Task: estimate the rev-vdW-DF2 result for TaNaI6 (C2/m, monoclinic) (under biaxial strain of -1% in the (010) plane).
Answer: strain-induced change in total energy 0.852 meV/atom and average in-plane normal stress (+ tensile, − compressive) -0.335 GPa

Task: estimate the RPA@r²SCAN result for monoclinic WCoRu$_3$ (Cm).
Answer: ΔH$_f$ 0.09 eV/atom

Q: What does MACE-MPA-0 (machine-learned potential) give for monoclinic Ti$_2$Se$_3$ (P2$_1$/m) (remark: without LO-TO splitting)?
A: The ω$_{max}$(Γ) is 265 1/cm.

Q: What does DFT-r2SCAN give for tetragonal Mn$_8$Ge (I4/mmm) ((001) in-plane biaxial strain of -1.6%)?
A: The ε$_{zz}$ (z normal to the (001) plane) is 2.001 %.

Task: estimate the DFT-PBEsol result for tetragonal MgCdCo$_2$Ni$_2$In$_2$ (P$\bar{4}$m2) (P = 2 GPa).
Answer: electronic density of states near the Fermi level (within about 0.2 eV) 0.638 states/eV per atom, spin polarization near the Fermi level 8.50 %, maximum spin magnetic moment on a single atom 0.401 Bohr magnetons, spin-orbit-induced magnetic anisotropy energy (positive for an easy axis) -0.006 meV/atom, K$_u$ -0.069 MJ/m³ and m$_L$ (most magnetic element) 0.039 Bohr magnetons

Q: What does vdW-DF-C09 give for Rb2PdS2 (Cmc21) (remark: doubtful)?
A: The hole eff. mass (directional harmonic avg.) is 1.664 mₑ.

Q: What does MACE-MPA-0+D3(BJ) (machine-learned potential) give for N (Immm)?
A: The mean atomic volume is 23.2 Å3/atom.

Q: What does DFT-r2SCAN give for trigonal Ni$_2$InCuSn$_4$ (P$\bar{3}$m1)?
A: The mean atomic volume is 19.8 Å3/atom.

Q: What does DFT-PBEsol give for tetragonal Ta$_2$MoPd$_9$ (P4/mmm)?
A: The mean atomic volume is 15.0 Å3/atom.

Task: estimate the SevenNet-l3i5 (machine-learned potential) result for monoclinic Mo$_6$C$_5$ (C2/m) (remark: without LO-TO splitting).
Answer: ω$_{max}$(Γ) 614 1/cm

Task: estimate the PET-MAD-S 1.6 (machine-learned potential) result for rhombohedral Pb$_7$S$_6$Te (R$\bar{3}$m).
Answer: frequency of the lowest Γ-point optical mode (negative values denote imaginary frequencies) 22.68 1/cm

Q: What does r²SCAN+rVV10 give for hexagonal GaAlSe$_2$ (P$\bar{6}$m2) ((0001) in-plane biaxial strain of -3%) (remark: doubtful)?
A: The conduction-band effective mass is 0.61 mₑ.

Task: estimate the DFT-PBEsol result for monoclinic FePtCuNi$_2$ (Cm) (ordered R3m structure with 20% unlike-atom pairs).
Answer: mean atomic volume 12.0 Å3/atom

Task: estimate the HISS result for monoclinic barium bismuthate (C2/m) (P = 6 GPa).
Answer: calculated minimum direct energy gap 2.724 eV

Q: What does LDA (VWN) give for 3R-tungsten disulfide?
A: The calculated minimum direct energy gap is 1.820 eV.
When it is measured, the smallest direct gap is 2.06 eV (3R, 77 K, A exciton transition energy, exciton binding not added).

Q: What does DFT-PBEsol give for orthorhombic Ca$_3$Cu$_2$O$_5$ (Immm) ((010) in-plane biaxial strain of +0.5%)?
A: The electronic density of states near the Fermi level (within about 0.2 eV) is 0.234 states/eV per atom, the strain-induced change in total energy is 0.296 meV/atom and the average in-plane normal stress (+ tensile, − compressive) is 1.127 GPa.